DFT results

Crystal & Space group & System & Method & Remark & Result \\
\hline
L12 FePd$_3$ & - & Ca$_{\mathrm{Pd}}$, 1 of 24 replaced & HSE06 & doubtful & total spin moment per cell 35.58 μB \\
Mg2Zn3S5 & Imm2 & (100) surface, 3.9 Å film & rMS-RPBEl & - & electron affinity χ 2.66 eV \\
Hf$_2$CoGe$_2$(100) surface & P4/mbm, No. 127 & t$_{film}$ = 6.2 Å & HSE06 & - & calculated E$_g$ 0.00 eV \\
beta-cristobalite silica & I$\bar{4}$2d, No. 122 & Cr$_{\mathrm{Si}}$, 1 of 16 replaced & HSE06 & - & unit-cell parameter a 5.030 angstrom; lattice constant c 7.356 angstrom; average of the 4 shortest interatomic distances from the doping site 1.745 angstrom; lattice volume change on a per-atom basis 0.932 % \\
RhIr$_2$Te$_6$ & No. 12 & bismuth dopant on an iridium site, 1 in 12 & r²SCAN & - & electronic density of states near the Fermi level (within about 0.4 eV) 0.318 states/eV per atom \\
TaNb$_2$W$_2$Si$_{10}$(001) surface & Fmmm, No. 69 & t$_{film}$ = 11.4 Å & vdW-DF2 & - & electronic density of states near the Fermi level (within about 0.2 eV) 0.536 states/eV per atom \\
Ta$_3$Pd & Pm$\bar{3}$n, No. 223 & - & r²SCAN & - & electronic density of states near the Fermi level (within about 0.4 eV) 0.958 states/eV per atom \\
ScMnSi & P4/nmm, No. 129 & - & PBEsol+DMFT & - & maximum PM-phase persistent d-shell moment 2.189 μB; largest instantaneous d-shell magnetic moment 2.762 μB \\
Ti7Co6 & R-3m & (10-11) surface, 8.3 Å film & vdW-DF-C09 & doubtful: it includes the strain energy of another functional's geometry & surface energy σ 3.18 J m-2 \\
SrCuZnGe$_2$ & P4/nmm, No. 129 & - & r²SCAN & - & cell volume per atom 19.4 Å3/atom \\
Ba$_2$Ag$_3$Al$_4$Sn & C222, No. 21 & Ge$_{\mathrm{Al}}$ (site 3 of 3), 1 of 12 replaced & MACE-MPA-0 (machine-learned potential) & - & substitution energy E$_{sub}$ -0.20 eV \\
Sc$_4$ZrRu$_5$(110) surface & P4/mmm, No. 123 & t$_{film}$ = 4.5 Å & MACE-MPA-0 (machine-learned potential) & - & surface energy σ 1.73 J m-2 \\
Ca3Pd2Au7 & C2/m & (100) surface, 13.5 Å film & r²SCAN+SOC & - & electronic density of states near the Fermi level (within about 0.2 eV) 0.380 states/eV per atom \\
MgTiAu$_4$ & Cmmm, No. 65 & - & r²SCAN & - & cell volume per atom 17.0 Å3/atom \\
VAlO3 & P21/m & (100) surface, 9.8 Å film & r²SCAN+D3(BJ) & not the ground state & largest local magnetic moment (spin contribution) 1.694 μB \\
Ta$_2$Ru$_5$As & Pbam, No. 55 & Nb$_{\mathrm{Ta}}$, 1 of 8 replaced & LDA & doubtful: it includes the strain energy of another functional's geometry & substitution energy E$_{sub}$ 0.28 eV \\